DFT results

r2SCAN+rVV10 run on PaP₂ (P4/nmm, #129) finished: atomic volume = 19 A^3/atom
DFT-r2SCAN run on chalcopyrite BeGeP₂ finished: bulk elastic modulus = 91 GPa